Calculated properties

PBEsol gives the (100) surface of VW3N4 [Imm2] (7.1 Å film) a work function of 4.55 eV. v2-sregTM predicts that the (100) surface of BaPtIn3 [I4mm] (9.5 Å film) has a work function of 3.63 eV.